Computed values

Q: What does transition-state theory on r2SCAN+rVV10 give for the reaction CHO2* + H2 → HCOOH + H* at a full inhibitor layer of HCOOH (bound by HCOOH + OH* → CHO2* + H2O; 4.1 per nm²) on a-SiO$_2$ with a surface OH coverage of 4.1 per nm² (1.45 nm² cell, gas at 10 Pa) (remark: this method missed its lab check on layers' densities and losses; one patch of a glass that a learned potential made; the loss may only thin the layer; the slab has a lower form)?
A: The log10(net TOF / s⁻¹) at 150 °C, without competing reactions is -11.0, the log10(net TOF / s⁻¹) at 250 °C, without competing reactions is -8.6, the log10(net TOF / s⁻¹) at 350 °C, without competing reactions is -6.9 and the log10(net TOF / s⁻¹) at 450 °C, without competing reactions is -5.8.